r2SCAN predicts that Ta$_3$Ru in P4/mmm (ε$_{biax}$ = -0.75% in the (001) plane) has an electronic DOS in a window of about ±0.2 eV centered on the Fermi energy of 0.383 states/eV per atom, a Fermi velocity averaged over the Fermi surface of 6.095 10⁵ m/s, an energy relative to the unstrained structure of 2.528 meV atom⁻¹ and a mean in-plane normal stress in the tension-positive convention of -3.082 GPa.

r2SCAN gives Ti$_2$VW$_3$ in P4/mmm a volume of 15 Å3/atom.